First-principles data

FeSrO$_2$ (space group P4/mmm) was studied in WC, where its magnetization M equals 0.73 μB/atom.